According to r²SCAN+rVV10, La6CuSb2 (#189) has a nearest neighbours (La–Cu) of 2.98 Å and a nearest neighbours (La–Sb) of 3.39 Å.
According to DFT (r2SCAN), TiCr5P3 (P21/m) has a nearest neighbours (Cr–P) of 2.25 Å and a nearest neighbours (Ti–P) of 2.69 Å.